compound & system & functional & remark & result \\
\hline
overlayer of Al$_2$O$_3$ on (001)-oriented In$_{0.5}$Ga$_{0.5}$As terminated by cations & Al atom (bonded to 4 O at 1.75 to 1.80 Å; 2.0 Å from the defect's centre; 3.4 Å into the amorphous Al2O3 from the interface) at an O vacancy (charge +2; 1.7 Å into the amorphous Al2O3 from the interface) in a stack & PBEsol ΔSCF on HSE06 geometries & atoms' shifts narrowly missed their lab check; one small model of the interface; the alloy is an ordered stand-in; the frozen core made Al's shifts 12% off in test molecules & Al 2p binding energy shift relative to the average inside the defect-free amorphous Al$_2$O$_3$ 0.95 eV; aluminum 2p chemical shift excluding final-state screening, referred to the average photoemission line inside the amorphous Al$_2$O$_3$ film without the defect 0.96 eV; Al 2p binding energy shift arising from final-state effects, relative to the average line inside the amorphous Al$_2$O$_3$ in the absence of the defect -0.01 eV \\
interstitial Ir in amorphous La$_2$Si$_2$O$_7$ & E$_F$ − E$_{VBM}$ = E$_g$/2 & r²SCAN & not checked against measurements; a learned potential made the glass & preferred charge state 1 e \\